Calculated properties

Task: estimate the transition-state theory on PBEsol with r²SCAN+rVV10's prefactor result for a single Cu adatom on a pseudomorphic Cu overlayer one atomic layer thick on Pt(111) (remark: not checked against measurements; the added element's arrangement is assumed; the prefactor is assumed, and may be tenfold off).
Answer: rate per path of exchange with a surface atom (25 °C) 2.3e+07 s⁻¹, rate per path of exchange with a surface atom (100 °C) 2.4e+08 s⁻¹, rate per path of exchange with a surface atom (250 °C) 3.4e+09 s⁻¹ and rate per path of exchange with a surface atom (400 °C) 1.5e+10 s⁻¹

Task: estimate the transition-state theory on RPBE with r²SCAN+rVV10's prefactor result for a single Al adatom on Cu(110) with both in-plane lattice constants reduced by 1.5% (remark: not checked against measurements; the prefactor is assumed, and may be tenfold off).
Answer: rate per path of exchange with a surface atom (25 °C) 8.6e+09 s⁻¹, rate per path of exchange with a surface atom (100 °C) 2.9e+10 s⁻¹ and rate per path of exchange with a surface atom (250 °C) 1.2e+11 s⁻¹

Task: estimate the transition-state theory on r²SCAN+rVV10 result for a Zn adatom on Al(100) (remark: this method missed its lab check on barriers; the prefactor is assumed, and may be tenfold off).
Answer: rate per path of exchange with a surface atom (25 °C) 660000 s⁻¹, rate per path of exchange with a surface atom (100 °C) 1.7e+07 s⁻¹, rate per path of exchange with a surface atom (250 °C) 6.8e+08 s⁻¹ and rate per path of exchange with a surface atom (400 °C) 5.3e+09 s⁻¹

Q: What does transition-state theory on PBEsol give for a single Al adatom on Rh(110) (remark: the same calculation in r2SCAN+rVV10 missed its lab check on barriers; the prefactor is assumed, and may be tenfold off)?
A: The rate per path of exchange with a surface atom (25 °C) is 2.5 s⁻¹, the rate per path of exchange with a surface atom (100 °C) is 660 s⁻¹, the rate per path of exchange with a surface atom (250 °C) is 390000 s⁻¹ and the rate per path of exchange with a surface atom (400 °C) is 1.3e+07 s⁻¹.

Q: What does transition-state theory on RPBE with r²SCAN+rVV10's prefactor give for a single Co adatom on Mo(110) with Au in a quarter of its top layer (remark: not checked against measurements; functionals disagree on its spin; the added element's arrangement is assumed; the prefactor is assumed, and may be tenfold off)?
A: The rate per path of exchange with a surface atom (25 °C) is 1500 s⁻¹, the rate per path of exchange with a surface atom (100 °C) is 110000 s⁻¹, the rate per path of exchange with a surface atom (250 °C) is 1.5e+07 s⁻¹ and the rate per path of exchange with a surface atom (400 °C) is 2.2e+08 s⁻¹.

Task: estimate the transition-state theory on PBEsol with r²SCAN+rVV10's prefactor result for a Zr adatom on Ag(100) (remark: the same calculation in r2SCAN+rVV10 missed its lab check on barriers; the prefactor is assumed, and may be tenfold off).
Answer: rate per path of exchange with a surface atom (25 °C) 450000 s⁻¹, rate per path of exchange with a surface atom (100 °C) 1.1e+07 s⁻¹, rate per path of exchange with a surface atom (250 °C) 4e+08 s⁻¹ and rate per path of exchange with a surface atom (400 °C) 2.9e+09 s⁻¹

Q: What does transition-state theory on r²SCAN+rVV10 give for a single W adatom on one layer of pseudomorphic Pt on Ir(111) (remark: not checked against measurements; the added element's arrangement is assumed; the prefactor is assumed, and may be tenfold off)?
A: The rate per path of exchange with a surface atom (25 °C) is 24 s⁻¹, the rate per path of exchange with a surface atom (100 °C) is 5900 s⁻¹, the rate per path of exchange with a surface atom (250 °C) is 3.4e+06 s⁻¹ and the rate per path of exchange with a surface atom (400 °C) is 1.2e+08 s⁻¹.

Task: estimate the transition-state theory on RPBE with PBEsol's prefactor result for a single Ru adatom on W(110) with Co in a quarter of its top layer (remark: not checked against measurements; the added element's arrangement is assumed; the prefactor is assumed, and may be tenfold off).
Answer: rate per path of exchange with a surface atom (25 °C) 1.4e-13 s⁻¹, rate per path of exchange with a surface atom (100 °C) 1.6e-08 s⁻¹, rate per path of exchange with a surface atom (250 °C) 0.0098 s⁻¹ and rate per path of exchange with a surface atom (400 °C) 16 s⁻¹